{"compound": "rhombohedral Ga3In2P3Sb2", "space_group": "R3m", "method": "MACE-MPA-0 (machine-learned potential)", "formation energy per atom [eV per atom]": -0.18}
{"compound": "orthorhombic CuBSSe", "space_group": "I212121", "method": "DFT (PBEsol)", "formation energy per atom [eV per atom]": -0.27}
{"compound": "orthorhombic WNb2ZrP4", "space_group": "Pmm2", "method": "DFT (PBEsol)", "mean atomic volume [A^3/atom]": 15.8}
{"compound": "purple gold (AuAl2)", "system": "under biaxial strain of -1.5% in the (111) plane", "method": "HSEsol+SOC", "theoretical Eg [eV]": 0.00, "lab value": "unstrained AuAl2 (Fm-3m): band gap 0 eV (a metal, no gap)"}
{"compound": "monoclinic InCr2Sc6S3", "space_group": "C2/m", "method": "DFT (r2SCAN)", "remark": "not the ground state", "theoretical Eg [eV]": 0.00}
{"compound": "cubic IrAsSe", "space_group": "P213", "method": "hybrid DFT (HSE06)", "theoretical Eg [eV]": 2.18}
{"compound": "rhombohedral Al5P3As2", "space_group": "R3m", "method": "DFT (r2SCAN)", "ρ_calc [g cm⁻³]": 2.923, "mean NN distance [Å]": 2.392, "unit-cell edge length a [Å]": 3.930, "c [Å]": 48.14, "mean As-site bond distance (CN = 4) [Å]": 2.433}
{"compound": "trigonal potassium indium double tungstate", "space_group": "P-3m1", "method": "DFT (r2SCAN)", "remark": "without LO-TO splitting", "highest optical phonon frequency at Γ [cm-1]": 1018}